DFT results

rutile tin dioxide, Mo dopant on a Sn site, charge 0, spin 1, about C2h symmetry, nucleus: Sn with 6 O at 2.06 to 2.08 Å, 3.2 Å from the atom with the most spin, mean of 2 alike
functional: DD-PBE0 on HSE06 geometries
remark: the isotropic part lacks core polarization
isotropic ¹¹⁹Sn hyperfine coupling a: -381 MHz
axial ¹¹⁹Sn hyperfine coupling b (A∥ = a + 2b): -4.94 MHz